aqueous cleavage of the Si-N bond of Si(SiH3)2(NH2)-NHSiH3 (a cluster model of silicon-rich nitride) by water (helped by H3PO4), plus 3 explicit H2O, etchant conc. 1 M, proceeding associatively by LC-ωPBE-D3(BJ)/SMD//B3LYP-D4 (remark: this method missed its lab check) -> Gibbs free energy of the reactant complex relative to the separated reactants at 25 °C -6.3 kJ/mol, Gibbs energy change from the separated reactants to the first intermediate (adduct) at 25 °C -16.1 kJ/mol, free energy of the hydrogen-transfer transition state TS2 with respect to the isolated reactants at 25 °C -5.5 kJ/mol, second-intermediate free energy referenced to the free reactants (adduct, 25 °C) -34.1 kJ/mol, ΔG‡ for Si-O bond formation via TS3 measured from the separated reactants at 25 °C 3.4 kJ/mol, Gibbs energy of the third reaction intermediate (adduct) minus the summed Gibbs energies of the individual reactants at 25 °C -2.8 kJ/mol
Si–Ge oxidation by H₂O₂(aq) in SiGe modeled as the Si(GeH₃)(OH)₂-GeH₃ cluster, 6 additional explicit water molecules, 1 M etchant, stepwise oxidation by ωB97M-V/C-PCM//B3LYP-D4 (remark: this method missed its lab check) -> Gibbs free energy of the reactant complex relative to the separated reactants at 25 °C 13.8 kJ/mol, ΔG at 25 °C from the separated reactants to the first transition state (Si–O bond formation with hydrogen transfer) 72.1 kJ/mol, free energy of the adduct intermediate relative to the isolated reactants at 25 °C 73.1 kJ/mol, ΔG_rel(TS2) vs. separated reactants, Ge-O making, Si-Ge and O-O breaking, 2 H transfers, 25 °C 90.8 kJ/mol, ΔGPC relative to isolated reactants (T = 25 °C) -451.7 kJ/mol
aqueous-phase reaction of F⁻ with SiF₃-SiH₂OH (Si cluster model) that breaks the Si-Si bond, plus 3 explicit H2O, etchant conc. 1 M, proceeding associatively by DLPNO-CCSD(T)/CBS//B3LYP-D4 plus ωB97M-V/SMD solvation (remark: this method missed its lab check) -> Gibbs free energy of the reactant complex relative to the separated reactants at 25 °C 8.4 kJ/mol, free energy of the Si–F bond-forming transition state TS1 relative to the isolated reactants at 25 °C 9.2 kJ/mol, Gibbs energy change from the separated reactants to the first intermediate (adduct) at 25 °C -26.0 kJ/mol, Gibbs energy of the second transition state relative to the separated reactants (Si-O forms, Si-Si breaks and H transfer, 25 °C) 65.1 kJ/mol, Gibbs free energy change at 25 °C from the separated reactants to the second intermediate, with the bond broken and a new group bonded to the central atom 29.9 kJ/mol, relative free energy of TS3 (4 H transfers, 25 °C, isolated reactants = 0) 44.8 kJ/mol
aqueous oxidation of the Si-Si bond of SiF3-SiH2CH3 (a cluster model of carbon-doped silicon) by peracetic acid, 3 additional explicit water molecules, 1 M etchant, stepwise oxidation by ωB97M-V/SMD//B3LYP-D4 (remark: this method missed its lab check) -> Gibbs free energy of the reactant complex relative to the separated reactants at 25 °C 24.5 kJ/mol, ΔG at 25 °C from the separated reactants to the first transition state (Si–O bond formation with hydrogen transfer) 38.7 kJ/mol, free energy of the adduct intermediate relative to the isolated reactants at 25 °C 35.1 kJ/mol, Gibbs free energy of TS2 (Si–O formation, Si–Si and O–O cleavage, H transfer) relative to the separated reactants at 25 °C 56.0 kJ/mol, ΔGPC relative to isolated reactants (T = 25 °C) -532.7 kJ/mol
Mo-O bond breaking by HF(aq) in MoO₃ modeled as a MoO₂(OH)-OMoO₂OH cluster, plus 3 explicit H2O, etchant conc. 1 M, route beginning with attachment of the incoming group to the metal by ωB97M-V/SMD//B3LYP-D4 (remark: this method missed its lab check; includes the metal's uptake of water; the metal may hold too few waters; forms with a further bridge, which can be much lower, were left out) -> Gibbs free energy of the reactant complex relative to the separated reactants at 25 °C 12.2 kJ/mol, Gibbs free energy ΔG at 25 °C of the second transition state, in which the Mo–O bond breaks and H is transferred, referenced to infinitely separated reactants 12.7 kJ/mol, ΔGPC relative to isolated reactants (T = 25 °C) 4.6 kJ/mol
aqueous oxidation of the Si-Si bond of Si(OH)3-SiH2BH3⁻ (a cluster model of boron-doped silicon) by H2O2, one-step oxidation, [etchant] = 1 M, 3 extra explicit H2O by LC-ωPBE-D3(BJ)/SMD//B3LYP-D4 (remark: this method missed its lab check) -> Gibbs free energy of the reactant complex relative to the separated reactants at 25 °C 25.0 kJ/mol, relative Gibbs energy of the TS referenced to separated reactants (2 Si-O bonds formed, Si-Si bond broken, O-O bond broken, 3 H transferred, 25 °C) 142.0 kJ/mol, ΔGPC relative to isolated reactants (T = 25 °C) -522.3 kJ/mol
reaction of the F⁻ anion with Si(OH)₂F–OSi(OH)₃ (model compound for SiO₂) that cleaves the Si–O linkage in water, plus 6 explicit H2O, etchant conc. 1 M, proceeding associatively by LC-ωPBE-D3(BJ)/SMD//B3LYP-D4 (remark: this method missed its lab check) -> Gibbs free energy of the reactant complex relative to the separated reactants at 25 °C -13.2 kJ/mol, free energy of the Si–F bond-forming transition state TS1 relative to the isolated reactants at 25 °C 16.1 kJ/mol, free energy of the adduct intermediate relative to the isolated reactants at 25 °C -13.2 kJ/mol, Gibbs free energy change ΔG on going from the separated reactants to the second TS (Si–O scission) at 25 °C 49.9 kJ/mol, ΔGPC relative to isolated reactants (T = 25 °C) -2.0 kJ/mol
reaction of the F⁻ anion with GeH₂(SiH₃)–SiH₃ (model compound for SiGe) that cleaves the Ge–Si linkage in water, 4 extra explicit H2O, [etchant] = 1 M, direct route, no adduct by PBE0-D3(BJ)/SMD//B3LYP-D4 (remark: this method missed its lab check) -> Gibbs free energy of the reactant complex relative to the separated reactants at 25 °C 22.3 kJ/mol, Gibbs energy of the first transition state relative to the separated reactants (Ge-F forms, Ge-O forms and Ge-Si breaks, 25 °C) 173.8 kJ/mol, ΔG of the intermediate vs. separated reactants (bond broken, new group bound to the center, 25 °C) 168.4 kJ/mol, Gibbs free energy ΔG at 25 °C of the second transition state, in which the Ge–F bond breaks and H is transferred, referenced to infinitely separated reactants 171.1 kJ/mol, ΔGPC relative to isolated reactants (T = 25 °C) 55.0 kJ/mol
aqueous oxidation of the Ge-Ge bond of GeH2-Ge on an edge of a ten-atom cage cut from germanium and capped with H, as on a (100) face (a cluster model of germanium) by H2O2, one-step oxidation, [etchant] = 1 M, 3 extra explicit H2O by ωB97M-V/SMD//B3LYP-D4 (remark: this method missed its lab check) -> Gibbs free energy of the reactant complex relative to the separated reactants at 25 °C 22.4 kJ/mol, ΔGPC relative to isolated reactants (T = 25 °C) -314.9 kJ/mol
aqueous reaction Si(NH₂)₂(OH)-NHSiH₃ + HF₂⁻ (Si–N scission, SiN_x cluster model), plus 2 explicit H2O, etchant conc. 1 M, proceeding associatively by r2SCAN-D4/SMD//B3LYP-D4 (remark: this method missed its lab check) -> Gibbs free energy of the reactant complex relative to the separated reactants at 25 °C 3.9 kJ/mol, free energy of the Si–F bond-forming transition state TS1 relative to the isolated reactants at 25 °C 39.4 kJ/mol, Gibbs energy change from the separated reactants to the first intermediate (adduct) at 25 °C -35.2 kJ/mol, Gibbs free energy of TS2 (Si–F bond formation) relative to the separated reactants at 25 °C 33.9 kJ/mol, second-intermediate free energy referenced to the free reactants (adduct, 25 °C) 3.6 kJ/mol, TS3 free energy referenced to the free reactants (H transfer, 25 °C) 17.1 kJ/mol
Ge-H scission in the SiGe cluster model GeH₂(SiH₃)-H by HF in the presence of H₃O⁺ in water, direct mechanism with no adduct intermediate, 3 additional explicit waters, preformed etchant complex at 1 mol/L by LC-ωPBE-D3(BJ)/SMD//B3LYP-D4 (remark: this method missed its lab check) -> Gibbs free energy of the reactant complex relative to the separated reactants at 25 °C 30.0 kJ/mol, G(TS) − ΣG(isolated reactants) at 25 °C for Ge–F formation and Ge–H scission with transfer of 3 H 138.5 kJ/mol, ΔGPC relative to isolated reactants (T = 25 °C) 22.7 kJ/mol
Sn–O cleavage reaction SnF₃–OSi(OH)₃ + H₂O₂ in water (tin silicate cluster model, O–O bond unbroken), plus 3 explicit H2O, etchant conc. 1 M, route beginning with attachment of the incoming group to the metal by r2SCAN-D4/SMD//B3LYP-D4 (remark: this method missed its lab check; includes the metal's uptake of water; the metal may hold too few waters; forms with a further bridge, which can be much lower, were left out) -> Gibbs free energy of the reactant complex relative to the separated reactants at 25 °C -120.2 kJ/mol, free energy of the Sn–O bond-forming transition state TS1 relative to the isolated reactants at 25 °C -76.4 kJ/mol, ΔG of the first intermediate (bond unbroken, new non-aqua ligand on the metal) vs. separated reactants at 25 °C -116.1 kJ/mol, free energy of the second transition state (2 hydrogen transfers) with respect to the isolated reactants at 25 °C -106.9 kJ/mol, ΔG of the second intermediate vs. separated reactants (bond intact, new ligand other than H2O on the metal, 25 °C) -111.7 kJ/mol, relative Gibbs energy of TS3 (Sn-O scission, 25 °C, separated reactants = 0) -62.8 kJ/mol
Si(OH)₃-Si(SiH₃)₂GeH₃ SiGe cluster model with its Si-Si bond oxidized by peroxyacetic acid in aqueous solution, 3 additional explicit water molecules, 1 M etchant, stepwise oxidation by LC-ωPBE-D3(BJ)/SMD//B3LYP-D4 (remark: this method missed its lab check) -> Gibbs free energy of the reactant complex relative to the separated reactants at 25 °C 9.6 kJ/mol, ΔG at 25 °C from the separated reactants to the first transition state (Si–O bond formation with hydrogen transfer) 72.8 kJ/mol, Gibbs energy change from the separated reactants to the first intermediate (adduct) at 25 °C 65.2 kJ/mol, second-intermediate free energy referenced to the free reactants (adduct, 25 °C) 46.6 kJ/mol, Gibbs energy of the third transition state relative to the separated reactants (Si-O forming, Si-Si breaking, O-O breaking and H transfer, 25 °C) 83.5 kJ/mol, ΔGPC relative to isolated reactants (T = 25 °C) -496.7 kJ/mol
H₃O⁺-assisted hydrolysis of Ti(OH)₃–OTi(OH)₃ (a cluster mimicking TiO₂) at the Ti–O bond in water, hydrolysis route, +1 explicit H2O, 1 M etchant by r2SCAN-D4/SMD//B3LYP-D4 (remark: this method missed its lab check; includes the metal's uptake of water; the metal may hold too few waters; with so few waters the separated reactants lie too high, so the etchant seems too reactive; forms with a further bridge, which can be much lower, were left out) -> Gibbs free energy of the reactant complex relative to the separated reactants at 25 °C -22.8 kJ/mol, ΔGTS relative to the free reactants for Ti–O bond scission at 25 °C 35.4 kJ/mol, ΔGPC relative to isolated reactants (T = 25 °C) 25.2 kJ/mol
the aqueous cleavage of the Si-Si bond of SiH2F-SiH3 (a cluster model of silicon) by water (helped by NH3), 3 further explicit waters, etchant at 1 mol/L, associative path by ωB97M-V/SMD//B3LYP-D4 (remark: this method missed its lab check) -> Gibbs free energy of the reactant complex relative to the separated reactants at 25 °C 25.7 kJ/mol, G(TS1) − ΣG(isolated reactants) at 25 °C (Si–O bond formation and 2 H transfers) 40.7 kJ/mol, Gibbs energy change from the separated reactants to the first intermediate (adduct) at 25 °C 15.4 kJ/mol, Gibbs free energy of TS2 (Si–Si bond cleavage) relative to the separated reactants at 25 °C 40.3 kJ/mol, Gibbs free energy change at 25 °C from the separated reactants to the second intermediate, with the bond broken and a new group bonded to the central atom 27.5 kJ/mol, ΔGPC relative to isolated reactants (T = 25 °C) -98.1 kJ/mol
Si(GeH₃)₃-H cluster modelling SiGe, with its Si-H bond oxidized by H₂O₂ + NH₃ in aqueous solution, nonconcerted oxidation, 3 additional explicit H₂O, 1 M preformed etchant complex by PBE0-D3(BJ)/SMD//B3LYP-D4 (remark: this method missed its lab check) -> Gibbs free energy of the reactant complex relative to the separated reactants at 25 °C 25.5 kJ/mol, free energy of the Si–O bond-forming transition state TS1 relative to the isolated reactants at 25 °C 68.4 kJ/mol, free energy of the adduct intermediate relative to the isolated reactants at 25 °C 54.7 kJ/mol, Gibbs free energy of TS2 (H–O formation, Si–H and O–O cleavage, H transfer) relative to the separated reactants at 25 °C 103.9 kJ/mol, ΔGPC relative to isolated reactants (T = 25 °C) -381.1 kJ/mol
the aqueous cleavage of the Ga-O bond of Ga(OH)2(H2O)-OIn(OH)2(H2O) (a cluster model of an oxide of In, Ga, Zn or Sn, such as IGZO or ITO) by oxalic acid, 3 further explicit waters, etchant at 1 mol/L, a path on which the metal first binds the new group by ωB97M-V/SMD//B3LYP-D4 (remark: this method missed its lab check; includes the metal's uptake of water; the metal may hold too few waters; forms with a further bridge, which can be much lower, were left out) -> Gibbs free energy of the reactant complex relative to the separated reactants at 25 °C -42.9 kJ/mol, free energy of the Ga–O bond-forming transition state TS1 relative to the isolated reactants at 25 °C -36.4 kJ/mol, relative Gibbs energy ΔG of the intermediate (bond uncleaved, incoming non-water group bound to the metal, 25 °C, separated reactants as zero) -75.0 kJ/mol, Gibbs free energy change ΔG on going from the separated reactants to the second TS (Ga–O scission) at 25 °C -20.5 kJ/mol, ΔGPC relative to isolated reactants (T = 25 °C) -39.6 kJ/mol